compound & space group & functional & V/N [A^3/atom] \\
\hline
TaMoAuAl$_5$ intermetallic & #25 & r2SCAN-L & 16 \\
Ti$_8$PdAuZn$_2$ intermetallic & #139 & r2SCAN+rVV10 & 16 \\